{"formula": "bare Co(0001) versus amorphous SiO2 with 4.1 OH per nm²", "case": "initial uptake of tricarbonyl(trimethylenemethane)ruthenium after the inhibitor (dimethylamino)trimethylsilane (100 Pa; a layer with a one-molecule gap in each cell wherever it stays), precursor at 10 Pa", "xc": "transition-state theory on rev-vdW-DF2//r²SCAN+rVV10 (no better than guessing on published processes)", "remark": "this method missed its lab check on sticking probabilities; first steps on ideal surfaces, not a film's selectivity; one patch of a glass that a learned potential made; the reference surface relaxed to a lower form; the slab has a lower form; this approach missed its lab check on selectivity; uptake on Co(0001) may be too high; uptake on SiO2 is rough", "log10 of the uptake rate on Co(0001) over that on SiO2 (150 °C)": 20.2}